DFT results

LAK on r2SCAN geometries run on amorphous InGaZnO4 of low density (5.53 g/cm³), O vacancy with one H 2.4 Å away (charge 0; as H on metal; the missing O was bonded to 2 In and 1 Zn; the metals nearest to the vacant site are In at 1.9 Å, In at 2.3 Å, Zn at 2.4 Å, In at 3.2 Å and Zn at 3.3 Å) (remark: not checked against measurements; a learned potential made the glass; this form is never the stable one in HSE06) finished: rms EPR linewidth ΔB_rms (whole pattern, In, Ga and H hyperfine structure) = 496.3 mT, residual In, Ga and H hyperfine-induced ESR width without the dominant nucleus (SD of the full spectrum about its centre) = 27.1 mT, fractional spin participation ratio in a supercell of approximately 170 atoms = 0.029
DFT (r2SCAN) run on amorphous ternary oxide containing indium and gallium in a mole ratio of 1 to 5, O vacancy with one H 2.1 Å away (charge 0; as H on metal; the missing O was bonded to 3 Ga; the metals nearest to the vacant site are Ga at 1.7 Å, Ga at 2.2 Å, Ga at 2.4 Å, Ga at 3.2 Å and Ga at 3.4 Å) (remark: not checked against measurements; a learned potential made the glass; this form is never the stable one in HSE06) finished: rms EPR linewidth ΔB_rms (whole pattern, In, Ga and H hyperfine structure) = 155.7 mT, residual In, Ga and H hyperfine-induced ESR width without the dominant nucleus (SD of the full spectrum about its centre) = 5.4 mT, fractional spin participation ratio in a supercell of approximately 180 atoms = 0.018
HSE06 on r2SCAN geometries run on amorphous Ga2O3, O vacancy holding one H (charge 0; as H on metal; the missing O was bonded to 3 Ga; nearest metals Ga at 1.6 Å, Ga at 1.8 Å, Ga at 2.3 Å, Ga at 3.3 Å and Ga at 3.7 Å) (remark: not checked against measurements; a learned potential made the glass; this form is never the stable one in HSE06) finished: rms EPR linewidth ΔB_rms (whole pattern, In, Ga and H hyperfine structure) = 119.4 mT, residual In, Ga and H hyperfine-induced ESR width without the dominant nucleus (SD of the full spectrum about its centre) = 7.2 mT, fractional spin participation ratio in a supercell of approximately 180 atoms = 0.024
DFT (r2SCAN) run on amorphous multicomponent oxide with In, Ga and Zn cations in a mole ratio of 2:1:2, O vacancy with one H 3.3 Å away (charge 0; as H on metal; the missing O was bonded to 1 In, 1 Ga and 1 Zn; the metals nearest to the vacant site are In at 1.7 Å, Zn at 2.1 Å, In at 2.2 Å, Ga at 3.4 Å and In at 3.5 Å) (remark: not checked against measurements; a learned potential made the glass; this form is never the stable one in HSE06) finished: rms EPR linewidth ΔB_rms (whole pattern, In, Ga and H hyperfine structure) = 417.7 mT, residual In, Ga and H hyperfine-induced ESR width without the dominant nucleus (SD of the full spectrum about its centre) = 34.3 mT, fractional spin participation ratio in a supercell of approximately 160 atoms = 0.043
HSE06 on r2SCAN geometries run on amorphous ternary oxide containing gallium and zinc in a mole ratio of 1 to 2, O vacancy holding one H (charge 0; as H on metal; the missing O was bonded to 1 Ga and 3 Zn; nearest metals Ga at 1.7 Å, Zn at 2.0 Å, Zn at 2.8 Å, Zn at 3.1 Å and Ga at 3.5 Å) (remark: not checked against measurements; a learned potential made the glass; the structure isn't a minimum in HSE06; it may ionize in a larger cell; this form is never the stable one in HSE06) finished: rms EPR linewidth ΔB_rms (whole pattern, In, Ga and H hyperfine structure) = 4.2 mT, residual In, Ga and H hyperfine-induced ESR width without the dominant nucleus (SD of the full spectrum about its centre) = 3.2 mT, fractional spin participation ratio in a supercell of approximately 160 atoms = 0.033